Calculated properties

We ran r²SCAN with HSE06 band edges on a P dopant on a Si site in Y3CuSiS7 (P63) (at the chemical potential limit most favorable to the defect) (remark: further charges may be stable) and found that its defect formation energy of the +1 charge state for E_F at the valence band edge is -1.05 eV, its defect formation energy of the -1 charge state for E_F at the valence band edge is 3.42 eV, its defect formation energy of the -2 charge state for E_F at the valence band edge is 6.19 eV and its defect formation energy of the -3 charge state for E_F at the valence band edge is 8.69 eV.